Simulation summary

- fcc Ir Σ9 (114)[1-10] symmetrical tilt grain boundary with Si impurity, one solute per 1.25 nm² of boundary area: DFT (PBEsol) (remark: the same calculation in r2SCAN missed its lab check) segregation energy from a substitutional site in bulk Ir (negative if bound) (most stable site) -0.89 eV